First-principles data

Task: estimate the PBEsol on HSE06 geometries result for the N_O-V_La complex in A-type La₂O₃ (charge +1, spin 1/2, on the O site with 4 La at a mean 2.39 Å, about C1 symmetry).
Answer: sum of La atomic spin populations 0.05 electrons, sum of N atomic spin populations 0.59 electrons and sum of O atomic spin populations 0.36 electrons

Q: What does r²SCAN on HSE06 geometries give for La_Zr in monoclinic ZrO₂ (charge +1, spin 1, about C1 symmetry) (remark: a lower, rearranged state exists)?
A: The sum of La atomic spin populations is 0.04 electrons, the sum of O atomic spin populations is 2.03 electrons and the sum of Zr atomic spin populations is -0.07 electrons.